Cu5Ge in Cmmm, neutral Ge-on-Cu antisite (site 1 of 3), 36-atom cell by r2SCAN+rVV10 → density of states within about 0.4 eV of the Fermi energy 0.276 states/eV per atom
Ag9Cu3Sn4 in #6, antimony at the tin position (site 4 of 4), 1 in 8 by r2SCAN+SOC → density of states within about 0.4 eV of the Fermi energy 0.270 states/eV per atom
Ti8PdSi2Sb4 in #5, neutral vacant silicon site, 30-atom cell by GGA-PBEsol (remark: doubtful: it relaxed to a cell whose proportions differ from the given one's by over 8%) → density of states within about 0.4 eV of the Fermi energy 1.015 states/eV per atom
La2YSnN in #10, zirconium at the yttrium position, 1 in 6 by mBEEF → density of states within about 0.4 eV of the Fermi energy 0.737 states/eV per atom